Task: estimate the r2SCAN ΔSCF on r2SCAN+rVV10 geometries result for a C atom (bonded to 3 H and Si; one of 3 alike) of intact adsorbed SiMe3F on clean Mo(110) (adsorbate coverage of 0.89 per nm²) (remark: not checked against measurements; at best metastable, as a reacted form is lower; the hole is probably overscreened in this small cell).
Answer: core-level C 1s binding-energy shift (relative to C bonded to 3 H and Si in gaseous SiMe3F, after adding the adsorbate-free surface's work function) -0.98 eV and final-state (screening) part of the C 1s shift (relative to C bonded to 3 H and Si in gaseous SiMe3F, after adding the adsorbate-free surface's work function) -2.02 eV

Task: estimate the HSE06 ΔSCF on r2SCAN+rVV10 geometries result for a C atom (in C4H13N2OZr; bonded to 3 H and N; C-N 1.47 Å; one of 3 alike) of the adsorbed product of the step O-Zr(NMe2)3* + H2O → O-Zr(NMe2)2(OH)* + HNMe2 (earlier: Zr(NMe2)4 binds at O-H and loses NMe2 as HNMe2) on α-cristobalite SiO2(101) surface with 4.9 single silanol groups per nm² (adsorbate coverage of 0.61 per nm²) (remark: not checked against measurements; the product may have lower forms).
Answer: core-electron binding-energy shift, C 1s, relative to C bonded to 3 H and N in Zr(NMe2)4 gas, averaged over 8 such sites 0.14 eV